Computed values

r2SCAN+rVV10//rev-vdW-DF2 gives CH3Cl adsorbed on Al/Ir-terminated IrAl(110) (remark: the same calculation in rev-vdW-DF2 missed its lab check on binding energies) a harmonic free energy of adsorption at 10 Pa (200 °C) of 0.53 eV, a harmonic free energy of adsorption at 10 Pa (300 °C) of 0.75 eV and a harmonic free energy of adsorption at 10 Pa (400 °C) of 0.96 eV.
PBEsol ΔSCF on r2SCAN+rVV10 geometries predicts that an F atom (in CHF2; bonded to C; one of 2 alike) of reacted CF2 (turned into CHF2 (with H from the slab, on Ru)) on Ru(0001) surface with a monolayer of hydrogen adsorbed at fcc hollow sites (coverage 0.99 × 10¹⁴ cm⁻²) (remark: not checked against measurements; other products may be lower) has a core-level F 1s binding-energy shift (relative to F bonded to C in gaseous CF2, after adding the adsorbate-free surface's work function) of -4.81 eV.
ωB97M-V/SMD//B3LYP-D4 predicts that the second intermediate in the aqueous cleavage of the Ge-O bond of Ge(OH)2F-OGe(OH)3 (a cluster model of GeO2) by HF with H3O⁺ (3 further explicit waters, etchant at 1 mol/L, its parts already together, associative path; at this point: adduct) has a Ge-O Wiberg bond order (bond to the leaving group) of 0.43, an intrinsic atomic orbital charge on the central Ge of 1.85 e and an intrinsic atomic orbital charge on the leaving O of -0.80 e.
DFT-r2SCAN predicts that Ag at the Ta-terminated Cu(111)/B1-TaN(111) coincidence interface (solute replacing the most compressed Cu atom, one per 0.72 nm², 13:9 surface-cell coincidence, 13.9° rotation, strain on TaN -2.3% and -2.3%) (remark: not checked against measurements; an idealized interface, with no sites tried inside the TaN; the partner has distorted) has a segregation energy from a substitutional site in bulk Cu (negative if bound) of 0.54 eV.
HSE06 on r2SCAN+rVV10 geometries gives the polar o-phase of HfO₂ (Pca2₁) ((011)-oriented film under +2% epitaxial (biaxial) strain, coherent switching in which polar and spacer layers interchange) (remark: not checked against measurements) a switching barrier of 73.0 meV per formula unit.
ωB97X-D3(BJ) gives the transition state of the gas-phase abstraction Nb((CH3)3CN)(N(CH3)2)3 + H → Nb(CH3C(CH2)(CH3)N)(N(CH3)2)3 + H2 (doublet path) a magnitude of the imaginary frequency of 1353 cm-1, a total Hirshfeld charge on the first reactant's atoms of 0.04 e and a net spin population on the first reactant's atoms of 0.62.
DFT-r2SCAN predicts that an In atom (with a share of the trapped electrons; neighbours O at 2.13, 2.14 and 2.15 Å; nearest metal Ga at 2.64 Å; 2.62 Å from the defect) at interstitial H (charge -1; as a hydroxyl; nearest metals Zn at 2.5 Å, Ga at 2.5 Å, In at 2.6 Å, In at 2.7 Å and Zn at 3.0 Å) in low-density amorphous InGaZnO₄ (5.24 g/cm³) (remark: such values missed their lab check, which had only other elements; a learned potential made the glass; metals trap two of the electrons, and in HSE06 such forms are almost never as stable as charge +1; includes a lasting rearrangement of the glass; the sign means little, as η is near 1) has a quadrupole coupling C_Q of ¹¹⁵In of 253 MHz and a field-gradient asymmetry η of 0.95.
RPBE//rev-vdW-DF2 gives CF on Ir(211) (remark: the same calculation in rev-vdW-DF2 missed its lab check) a formation energy (against CH4(g), HF(g) and H2(g)) of 1.55 eV.
DFT-r2SCAN gives a regular Ge-O bond near the interface of GeO2 on Ge(001) (1.4 Å into the amorphous GeO2 from interface 1, total charge 0, reaction: Ge-O + HF → Ge-F + H-O) (remark: one path at one site in one model; may include a change elsewhere in the stack; the bonds that change differ from those named; the reactants have a lower arrangement; not checked against measurements) a reaction energy (final less initial state) of -0.10 eV.
ωB97X-D3(BJ) gives gaseous Zr(OiPr)3⁻ (singlet, anion of: triisopropoxozirconium) a Hirshfeld charge on the Zr atom of 0.14 e and a Hirshfeld charge on each isopropoxo ligand of -0.38 e.
optB86b-vdW gives the SnS₂-on-GaSe bilayer (parallel, AbbA BcA → AbbA CaB sliding) (stacking listed bottom to top, anions in uppercase, layers strained to a common in-plane lattice constant) (remark: not checked against measurements; sensitive to the choice of valence shells) an interlayer binding energy (in AbbA BcA stacking) of 19.60 meV/Å², a sliding barrier (out of AbbA BcA stacking) of 19.91 meV per unit cell, a sliding barrier per area (out of AbbA BcA stacking) of 1.660 meV/Å², a sliding barrier (out of AbbA CaB stacking) of 12.86 meV per unit cell and a peak interlayer shear stress (out of AbbA BcA stacking) of 357 MPa.
rev-vdW-DF2//r2SCAN+rVV10 predicts that the reaction PH3(g) + H* → PH2* + H2(g) (exchange with a surface group; the two bonds swap partners) at a surface Si atom that is rebonded to a step on stepped Si(001)-2x1:H surface, SB steps, rebonded edge structure (slab model with a 4.73 nm² lateral cell) (remark: not checked against measurements) has an activation barrier (from the adsorbed state) of 2.06 eV, a transition-state energy (relative to the separated reactants) of 1.81 eV, a reverse barrier (from the adsorbed products) of 2.17 eV and an overall barrier (largest rise from any state to a later one, desorption included) of 2.06 eV.